DFT results

gaseous Ga(tBu)⁺, doublet, cation of: (tert-butyl)gallium by ωB97X-D3(BJ) -> Ga(center)–C(ligand) distance 2.263 Å
bare Ni(111) following sulfur adsorption, 4.8 × 10¹⁴ cm⁻² S added, reaction 1/2 S2(g) → S(surface), 0.62 nm^2 surface supercell by RPBE//r2SCAN+rVV10 (remark: r2SCAN+rVV10 missed its lab check; its electronic state is in doubt) -> average ΔE of reaction over the coverage range from zero to the present coverage -2.21 eV, mean reaction energy between 1.6 nm⁻² and this coverage -2.21 eV
a-HfO<sub>2</sub> with 6.7 F/nm², reaction F* + BuSH → SBu* + HF (BuSH = butanethiol), 1.19 nm² slab cell, gas phase at 10 Pa by transition-state theory on r2SCAN+rVV10 (remark: this method missed its lab check on sticking probabilities; one patch of a glass that a learned potential made; other bonds change too; the slab has a lower form) -> log10 of the backward rate constant (s⁻¹) at 250 °C 6.9
amorphous In-Ga-Zn-O (In:Ga:Zn = 1:3:6), H atom (neighbours Ga at 1.59 Å (which has 3 O), Zn at 2.05 Å (4 O); nearest O at 2.51 and 2.65 Å) at an O vacancy holding one H (charge +1; as H on metal; the missing O was bonded to 2 Ga and 2 Zn; nearest metals Ga at 1.8 Å, Ga at 2.3 Å, Zn at 2.3 Å, Zn at 2.5 Å and Zn at 3.2 Å) by LAK on r2SCAN geometries (remark: such values missed their lab check, which had only other elements; a learned potential made the glass) -> C_Q (e²qQ/h) of ²H 0.072 MHz, electric-field-gradient (EFG) asymmetry η 0.22
gas-phase dissociation Ir(EtCp)(cod)⁺ → Ir(EtCp)⁺ + cod, cod: 1,5-cyclooctadiene by ωB97M-V//ωB97X-D3(BJ) (remark: not checked against measurements) -> dissociation energy D_0 4.83 eV
gas-phase reaction Si(CH2SiMe3)Cl3 → SiCl3 + CH2SiMe3 by a collision-limit estimate on CCSD(T)//PBE0-D3(BJ) (remark: not checked against measurements) -> upper bound on log10(k∞/s⁻¹) at 200 °C -23.3, upper bound on log10(k∞/s⁻¹) at 300 °C -15.7, upper bound on log10(k∞/s⁻¹) at 400 °C -10.3
the (22-41)[1-100] symmetric tilt grain boundary in hcp Zr by PBEsol + Landauer transport (remark: the same calculation in r2SCAN missed its lab check; may depend on the cell's size) -> area-normalized resistance 2.52 fΩ m², mean probability of electron backscattering at the interface 56.7 %, conductance per area from the Landauer formula 0.2249 ×10¹⁵ S/m²
hydroxylated β-Ga<sub>2</sub>O<sub>3</sub>(010) at a terminal OH coverage of 5.8 nm⁻² and a bridging OH coverage of 5.8 nm⁻², surface O atom (bonded to H and Ga, and to Hf of the adsorbate; 0.3 Å below the adsorbate-free surface's top heavy atom) beside the adsorbed product of the step O-H* + Hf(NMe2)4 → O-Hf(NMe2)3* + HNMe2, θ = 0.73 nm⁻² by r2SCAN+rVV10 (remark: the product may have lower forms) -> bonded O–H distance 0.96 Å, bonded O–Ga distance 1.87 Å, O(surface)-Hf(adsorbate) bond distance 2.14 Å